Computed values

| compound | space group | case | functional | atomic magnetic moment of tantalum [μB] |
|---|---|---|---|---|
| ruthenium | P6$_3$/mmc | substitutional Ta, 96-site supercell | DFT (r2SCAN) | 0.00 |